DFT (PBEsol) gives LiCaSb (001) (Pnma, #62) (t_film = 8.2 Å) an ionization potential of 2.94 eV.
PET-OMat-S (machine-learned potential) predicts that YScCu (I4mm) has a G_VRH of 25.14 GPa, a Young's modulus E in the Hill approximation of 65.62 GPa, a C11 of 82.06 GPa, a C12 of 40.85 GPa, a C13 of 46.39 GPa and a C33 of 73.50 GPa.